WAs2 (space group C2/m, #12), r2SCAN structure, axes b < c < a; HSE06 + Boltzmann transport with a constant mean free path (remark: the same calculation in r2SCAN missed its lab check; a component's sign depends on the scattering that is assumed; so anisotropic that a polycrystal's value can lie far from the mean); orientation-averaged normal Hall coefficient at 295 K (low field, negative for n-type conduction) -0.824 ×10⁻¹⁰ m³/C
Y2Au2In (space group P4/mbm, #127), r2SCAN structure; r²SCAN + spin-orbit coupling + Boltzmann transport with a constant mean free path (remark: the same calculation in r2SCAN missed its lab check; the mean Hall coefficient's sign depends on the scattering that is assumed; so anisotropic that a polycrystal's value can lie far from the mean); ordinary RH at 295 K (H ∥ a, low-field limit, negative if electron-like) 0.941 ×10⁻¹⁰ m³/C; 295 K low-field ordinary Hall coefficient (B along c, electrons negative, holes positive) -6.72 ×10⁻¹⁰ m³/C; orientation-averaged normal Hall coefficient at 295 K (low field, negative for n-type conduction) -1.61 ×10⁻¹⁰ m³/C
NiAs-type NbS, r2SCAN structure; r²SCAN + spin-orbit coupling + Boltzmann transport with a constant relaxation time (remark: the same calculation in r2SCAN missed its lab check on Hall coefficients for a constant mean free path; the lattice has imaginary phonons at 295 K in one or more functionals); ordinary RH at 295 K (H ∥ a, low-field limit, negative if electron-like) -2.67 ×10⁻¹⁰ m³/C; 295 K low-field ordinary Hall coefficient (B along c, electrons negative, holes positive) -1.42 ×10⁻¹⁰ m³/C; orientation-averaged normal Hall coefficient at 295 K (low field, negative for n-type conduction) -2.25 ×10⁻¹⁰ m³/C
Ti2Ni-type Hf2Co, r2SCAN structure; LAK + Boltzmann transport with a constant mean free path (remark: the same calculation in r2SCAN missed its lab check); ordinary Hall coefficient R0 in the weak-field limit at 295 K (negative for electron-like carriers) -1.81 ×10⁻¹⁰ m³/C
La2InGe2 (space group P4/mbm), r2SCAN structure; LAK + Boltzmann transport with a constant mean free path (remark: the same calculation in r2SCAN missed its lab check; the mean Hall coefficient's sign depends on the scattering that is assumed; so anisotropic that a polycrystal's value can lie far from the mean); ordinary RH at 295 K (H ∥ a, low-field limit, negative if electron-like) -0.989 ×10⁻¹⁰ m³/C; 295 K low-field ordinary Hall coefficient (B along c, electrons negative, holes positive) 5.73 ×10⁻¹⁰ m³/C; orientation-averaged normal Hall coefficient at 295 K (low field, negative for n-type conduction) 1.25 ×10⁻¹⁰ m³/C
ZrIn2 (space group I4_1/amd, #141), r2SCAN structure; r²SCAN + Boltzmann transport with a constant relaxation time (remark: this method missed its lab check on Hall coefficients for a constant mean free path; a component's sign depends on the scattering that is assumed); ordinary RH at 295 K (H ∥ a, low-field limit, negative if electron-like) 2.69 ×10⁻¹⁰ m³/C; 295 K low-field ordinary Hall coefficient (B along c, electrons negative, holes positive) -1.71 ×10⁻¹⁰ m³/C; orientation-averaged normal Hall coefficient at 295 K (low field, negative for n-type conduction) 1.22 ×10⁻¹⁰ m³/C
LuNiAl2 (space group Cmcm, #63), r2SCAN structure, axes a < c < b; LAK + Boltzmann transport with a constant mean free path (remark: the same calculation in r2SCAN missed its lab check; a component's sign depends on the scattering that is assumed; so anisotropic that a polycrystal's value can lie far from the mean); ordinary RH at 295 K (H ∥ a, low-field limit, negative if electron-like) 1.49 ×10⁻¹⁰ m³/C; ordinary low-field Hall coefficient RH for B ∥ b at 295 K (negative for electrons) 4.36 ×10⁻¹⁰ m³/C; 295 K low-field ordinary Hall coefficient (B along c, electrons negative, holes positive) 2.42 ×10⁻¹⁰ m³/C; orientation-averaged normal Hall coefficient at 295 K (low field, negative for n-type conduction) 2.76 ×10⁻¹⁰ m³/C
L12 Ni3Sn; RPBE + Boltzmann transport with electron-phonon scattering (remark: the same calculation in r2SCAN missed its lab check on Hall coefficients for a constant mean free path); ordinary Hall coefficient R0 in the weak-field limit at 295 K (negative for electron-like carriers) -31.6 ×10⁻¹⁰ m³/C; phonon-limited Hall mobility μH at 295 K 83 cm² V⁻¹ s⁻¹
Sc2Ni2In (space group P4/mbm, #127), r2SCAN structure; HSE06 + Boltzmann transport with a constant relaxation time (remark: the same calculation in r2SCAN missed its lab check on Hall coefficients for a constant mean free path; so anisotropic that a polycrystal's value can lie far from the mean); ordinary RH at 295 K (H ∥ a, low-field limit, negative if electron-like) -0.324 ×10⁻¹⁰ m³/C; 295 K low-field ordinary Hall coefficient (B along c, electrons negative, holes positive) -33.4 ×10⁻¹⁰ m³/C; orientation-averaged normal Hall coefficient at 295 K (low field, negative for n-type conduction) -11.3 ×10⁻¹⁰ m³/C
LiCo6Ge6 (space group P6/mmm, #191), r2SCAN structure; r²SCAN + Boltzmann transport with a constant mean free path (remark: this method missed its lab check; the mean Hall coefficient's sign depends on the scattering that is assumed; the bands' parts of the mean Hall coefficient nearly cancel, so unequal scattering could change even its sign; so anisotropic that a polycrystal's value can lie far from the mean); ordinary RH at 295 K (H ∥ a, low-field limit, negative if electron-like) 0.522 ×10⁻¹⁰ m³/C; 295 K low-field ordinary Hall coefficient (B along c, electrons negative, holes positive) 3.19 ×10⁻¹⁰ m³/C; orientation-averaged normal Hall coefficient at 295 K (low field, negative for n-type conduction) 1.41 ×10⁻¹⁰ m³/C
SrCu4As2 (space group R-3m), r2SCAN structure; r²SCAN + spin-orbit coupling + Boltzmann transport with a constant relaxation time (remark: the same calculation in r2SCAN missed its lab check on Hall coefficients for a constant mean free path); ordinary RH at 295 K (H ∥ a, low-field limit, negative if electron-like) -9.16 ×10⁻¹⁰ m³/C; 295 K low-field ordinary Hall coefficient (B along c, electrons negative, holes positive) 12.6 ×10⁻¹⁰ m³/C; orientation-averaged normal Hall coefficient at 295 K (low field, negative for n-type conduction) -1.90 ×10⁻¹⁰ m³/C
CaMgPd (space group Pnma, #62), r2SCAN structure, axes b < a < c; LAK + Boltzmann transport with a constant mean free path (remark: the same calculation in r2SCAN missed its lab check); ordinary RH at 295 K (H ∥ a, low-field limit, negative if electron-like) -1.84 ×10⁻¹⁰ m³/C; ordinary low-field Hall coefficient RH for B ∥ b at 295 K (negative for electrons) -0.400 ×10⁻¹⁰ m³/C; 295 K low-field ordinary Hall coefficient (B along c, electrons negative, holes positive) -0.790 ×10⁻¹⁰ m³/C; orientation-averaged normal Hall coefficient at 295 K (low field, negative for n-type conduction) -1.01 ×10⁻¹⁰ m³/C
Li2AgPb (space group F-43m, #216); RPBE + Boltzmann transport with electron-phonon scattering (remark: the same calculation in r2SCAN missed its lab check on Hall coefficients for a constant mean free path); ordinary Hall coefficient R0 in the weak-field limit at 295 K (negative for electron-like carriers) 2.57 ×10⁻¹⁰ m³/C; phonon-limited Hall mobility μH at 295 K 15 cm² V⁻¹ s⁻¹
antiperovskite Sc3TlC, r2SCAN structure; r²SCAN + Boltzmann transport with a constant relaxation time (remark: this method missed its lab check on Hall coefficients for a constant mean free path; its Fermi surface is small, so slight doping could change this greatly); ordinary Hall coefficient R0 in the weak-field limit at 295 K (negative for electron-like carriers) -127 ×10⁻¹⁰ m³/C
KRh2As2 (space group I4/mmm, #139), r2SCAN structure; LAK + Boltzmann transport with a constant mean free path (remark: the same calculation in r2SCAN missed its lab check; so anisotropic that a polycrystal's value can lie far from the mean); ordinary RH at 295 K (H ∥ a, low-field limit, negative if electron-like) -7.33 ×10⁻¹⁰ m³/C; 295 K low-field ordinary Hall coefficient (B along c, electrons negative, holes positive) -8.17 ×10⁻¹⁰ m³/C; orientation-averaged normal Hall coefficient at 295 K (low field, negative for n-type conduction) -7.61 ×10⁻¹⁰ m³/C
LaPdSb2 (space group P4/nmm, #129), r2SCAN structure; r²SCAN + Boltzmann transport with a constant relaxation time (remark: this method missed its lab check on Hall coefficients for a constant mean free path; without dispersion, so weakly bound layers or chains may lie too far apart; the mean Hall coefficient's sign depends on the scattering that is assumed; so anisotropic that a polycrystal's value can lie far from the mean); ordinary RH at 295 K (H ∥ a, low-field limit, negative if electron-like) -2.33 ×10⁻¹⁰ m³/C; 295 K low-field ordinary Hall coefficient (B along c, electrons negative, holes positive) -0.503 ×10⁻¹⁰ m³/C; orientation-averaged normal Hall coefficient at 295 K (low field, negative for n-type conduction) -1.72 ×10⁻¹⁰ m³/C
cubic Laves phase LaIr2, r2SCAN structure; LAK + Boltzmann transport with a constant relaxation time (remark: the same calculation in r2SCAN missed its lab check on Hall coefficients for a constant mean free path); ordinary Hall coefficient R0 in the weak-field limit at 295 K (negative for electron-like carriers) -11.3 ×10⁻¹⁰ m³/C
W2CoB2 (space group Immm, #71), r2SCAN structure, axes a < b < c; r²SCAN + spin-orbit coupling + Boltzmann transport with a constant relaxation time (remark: the same calculation in r2SCAN missed its lab check on Hall coefficients for a constant mean free path; the mean Hall coefficient's sign depends on the scattering that is assumed); ordinary RH at 295 K (H ∥ a, low-field limit, negative if electron-like) 0.652 ×10⁻¹⁰ m³/C; ordinary low-field Hall coefficient RH for B ∥ b at 295 K (negative for electrons) -2.71 ×10⁻¹⁰ m³/C; 295 K low-field ordinary Hall coefficient (B along c, electrons negative, holes positive) 0.481 ×10⁻¹⁰ m³/C; orientation-averaged normal Hall coefficient at 295 K (low field, negative for n-type conduction) -0.524 ×10⁻¹⁰ m³/C
LaIrP (space group I4_1md, #109), r2SCAN structure; r²SCAN + Boltzmann transport with a constant relaxation time (remark: this method missed its lab check on Hall coefficients for a constant mean free path; a component's sign depends on the scattering that is assumed); ordinary RH at 295 K (H ∥ a, low-field limit, negative if electron-like) 1.77 ×10⁻¹⁰ m³/C; 295 K low-field ordinary Hall coefficient (B along c, electrons negative, holes positive) -0.684 ×10⁻¹⁰ m³/C; orientation-averaged normal Hall coefficient at 295 K (low field, negative for n-type conduction) 0.951 ×10⁻¹⁰ m³/C
LaBi (space group Fm-3m, #225), r2SCAN structure; LAK + Boltzmann transport with a constant relaxation time (remark: the same calculation in r2SCAN missed its lab check on Hall coefficients for a constant mean free path; without dispersion, so weakly bound layers or chains may lie too far apart; its Fermi surface is small, so slight doping could change this greatly; the mean Hall coefficient's sign depends on the scattering that is assumed); ordinary Hall coefficient R0 in the weak-field limit at 295 K (negative for electron-like carriers) -52.3 ×10⁻¹⁰ m³/C
LiCu2Si (space group Fm-3m, #225); RPBE + Boltzmann transport with electron-phonon scattering (remark: the same calculation in r2SCAN missed its lab check on Hall coefficients for a constant mean free path); ordinary Hall coefficient R0 in the weak-field limit at 295 K (negative for electron-like carriers) 1.35 ×10⁻¹⁰ m³/C; phonon-limited Hall mobility μH at 295 K 23 cm² V⁻¹ s⁻¹
Y2Al3Si2 (space group C2/m, #12), r2SCAN structure, axes b < c < a; HSE06 + Boltzmann transport with a constant relaxation time (remark: the same calculation in r2SCAN missed its lab check on Hall coefficients for a constant mean free path); orientation-averaged normal Hall coefficient at 295 K (low field, negative for n-type conduction) 5.14 ×10⁻¹⁰ m³/C
La2Zn5Pb (space group Cmcm, #63), r2SCAN structure, axes a < c < b; r²SCAN + Boltzmann transport with a constant mean free path (remark: this method missed its lab check; a component's sign depends on the scattering that is assumed; so anisotropic that a polycrystal's value can lie far from the mean); ordinary RH at 295 K (H ∥ a, low-field limit, negative if electron-like) -6.56 ×10⁻¹⁰ m³/C; ordinary low-field Hall coefficient RH for B ∥ b at 295 K (negative for electrons) 1.03 ×10⁻¹⁰ m³/C; 295 K low-field ordinary Hall coefficient (B along c, electrons negative, holes positive) -1.40 ×10⁻¹⁰ m³/C; orientation-averaged normal Hall coefficient at 295 K (low field, negative for n-type conduction) -2.31 ×10⁻¹⁰ m³/C
LiIrAl2 (space group Fm-3m, #225); PBEsol + Boltzmann transport with electron-phonon scattering (remark: the same calculation in r2SCAN missed its lab check on Hall coefficients for a constant mean free path); ordinary Hall coefficient R0 in the weak-field limit at 295 K (negative for electron-like carriers) 0.881 ×10⁻¹⁰ m³/C; phonon-limited Hall mobility μH at 295 K 9.3 cm² V⁻¹ s⁻¹
HfPtAl (space group P-62c, #190), r2SCAN structure; PBEsol + Boltzmann transport with a constant relaxation time (remark: the same calculation in r2SCAN missed its lab check on Hall coefficients for a constant mean free path; so anisotropic that a polycrystal's value can lie far from the mean); ordinary RH at 295 K (H ∥ a, low-field limit, negative if electron-like) 1.98 ×10⁻¹⁰ m³/C; 295 K low-field ordinary Hall coefficient (B along c, electrons negative, holes positive) 61.4 ×10⁻¹⁰ m³/C; orientation-averaged normal Hall coefficient at 295 K (low field, negative for n-type conduction) 21.8 ×10⁻¹⁰ m³/C
ZrIn3 (space group I4/mmm), r2SCAN structure; LAK + Boltzmann transport with a constant relaxation time (remark: the same calculation in r2SCAN missed its lab check on Hall coefficients for a constant mean free path; so anisotropic that a polycrystal's value can lie far from the mean); ordinary RH at 295 K (H ∥ a, low-field limit, negative if electron-like) -5.30 ×10⁻¹⁰ m³/C; 295 K low-field ordinary Hall coefficient (B along c, electrons negative, holes positive) -2.55 ×10⁻¹⁰ m³/C; orientation-averaged normal Hall coefficient at 295 K (low field, negative for n-type conduction) -4.38 ×10⁻¹⁰ m³/C
RhBi2 (space group P2_1/c, #14), r2SCAN structure, axes b < a < c; PBEsol + Boltzmann transport with a constant relaxation time (remark: the same calculation in r2SCAN missed its lab check on Hall coefficients for a constant mean free path; so anisotropic that a polycrystal's value can lie far from the mean); orientation-averaged normal Hall coefficient at 295 K (low field, negative for n-type conduction) 0.347 ×10⁻¹⁰ m³/C
fluorite-type LaH2, r2SCAN structure; r²SCAN + spin-orbit coupling + Boltzmann transport with a constant mean free path (remark: the same calculation in r2SCAN missed its lab check); ordinary Hall coefficient R0 in the weak-field limit at 295 K (negative for electron-like carriers) -0.142 ×10⁻¹⁰ m³/C
Li2AgIn (space group F-43m, #216); PBEsol + Boltzmann transport with electron-phonon scattering (remark: the same calculation in r2SCAN missed its lab check on Hall coefficients for a constant mean free path); ordinary Hall coefficient R0 in the weak-field limit at 295 K (negative for electron-like carriers) 1.41 ×10⁻¹⁰ m³/C; phonon-limited Hall mobility μH at 295 K 19 cm² V⁻¹ s⁻¹
Mo2SbS2 (space group P2_1/m, #11), r2SCAN structure, axes b < a < c; HSE06 + Boltzmann transport with a constant relaxation time (remark: the same calculation in r2SCAN missed its lab check on Hall coefficients for a constant mean free path; so anisotropic that a polycrystal's value can lie far from the mean); orientation-averaged normal Hall coefficient at 295 K (low field, negative for n-type conduction) 2.36 ×10⁻¹⁰ m³/C
Y3Ni6Al2 (space group Im-3m, #229), r2SCAN structure; LAK + Boltzmann transport with a constant mean free path (remark: the same calculation in r2SCAN missed its lab check; the mean Hall coefficient's sign depends on the scattering that is assumed); ordinary Hall coefficient R0 in the weak-field limit at 295 K (negative for electron-like carriers) 7.17 ×10⁻¹⁰ m³/C
Sr2Pd2Al (space group Fdd2), r2SCAN structure, axes c < a < b; r²SCAN + Boltzmann transport with a constant relaxation time (remark: this method missed its lab check on Hall coefficients for a constant mean free path; the mean Hall coefficient's sign depends on the scattering that is assumed); ordinary RH at 295 K (H ∥ a, low-field limit, negative if electron-like) -7.31 ×10⁻¹⁰ m³/C; ordinary low-field Hall coefficient RH for B ∥ b at 295 K (negative for electrons) -2.96 ×10⁻¹⁰ m³/C; 295 K low-field ordinary Hall coefficient (B along c, electrons negative, holes positive) -12.8 ×10⁻¹⁰ m³/C; orientation-averaged normal Hall coefficient at 295 K (low field, negative for n-type conduction) -7.71 ×10⁻¹⁰ m³/C